Calculated properties

Q: What does LAK on r2SCAN geometries give for P-substituted 3C-SiC (F-43m, 0.926% of the C sublattice, dopant concentration 4.5×10²⁰ cm⁻³) (non-SOC calculation, ordered array of neutral impurities, host at its undoped r2SCAN lattice constants) (remark: not checked against measurements)?
A: The n/ND is 1.

Q: What does TASK on r2SCAN geometries give for SnO2 (P42/mnm) with Nb on 6.25% of the Sn sites (1.7×10²¹ cm⁻³) (periodic array of neutral dopants, at the undoped r2SCAN lattice, no spin-orbit coupling) (remark: not checked against measurements; one dopant per cell can't show mixed charge states; dopant states pin the Fermi level, so the carrier count is an estimate)?
A: The n/ND is 0.06.